First-principles data

Al4SnSe8 (R3m)
functional: PET-MAD-S 1.6 (machine-learned potential)
lowest optical phonon at the zone centre (negative if imaginary): 58.45 cm⁻¹

NbW4 (I4/m)
functional: HSE06
lowest optical phonon at the zone centre (negative if imaginary): 147.5 cm⁻¹